First-principles data

We ran G₀W₀@HSE06 on Ce<sub>2</sub>SrO<sub>4</sub> (R-3m) (start: HSE06) and found that its E<sub>g</sub> (G0W0/HSE06) is 2.31 eV, its G0W0/HSE06 lowest spin-allowed direct bandgap is 2.35 eV, its CBM spin splitting ΔE<sub>CBM</sub> (G₀W₀/HSE06) is 0.00 eV and its VBM spin splitting (G0W0, HSE06 starting point) is 0.00 eV.
We ran r²SCAN on Sc2Nb5Ga3Al20 (Cmmm) and found that its G-modulus is 97 GPa and its elastic modulus is 228 GPa.
When Pd<sub>7</sub>Ba<sub>6</sub>Li<sub>16</sub> (Fm-3m) is calculated with r²SCAN, the cell volume per atom is 22.2 Å³ per atom.
We ran HSE on RhYO<sub>3</sub> (Cmcm) and found that its calculated electronic band gap is 3.03 eV.
When Cr<sub>2</sub>VB<sub>4</sub> (Immm) is calculated with r²SCAN, the incompressibility is 224 GPa.
When Ca<sub>2</sub>Li<sub>10</sub>Te<sub>3</sub>Se<sub>4</sub> (P-3m1) is calculated with HSE, the calculated electronic band gap is 2.61 eV.
When NbCuSi (Pnma) is calculated with r²SCAN, the volumetric mass density is 7.33 g/cc, the energy relative to competing phases is 23 meV per atom, the E<sub>coh</sub> is 5.50 eV per atom and the DOS(E<sub>F</sub>) is 0.11 per eV per atom.
When the (110) surface of B2 RhAl (Pm-3m) is calculated with RPBE, the DFT (RPBE) adsorption energy for C* is 3.39 eV, the ΔE<sub>ads</sub>(CH<sub>3</sub>) at the RPBE level is 1.02 eV and the RPBE adsorption energy of C relative to that of CH<sub>3</sub> is 2.38 eV.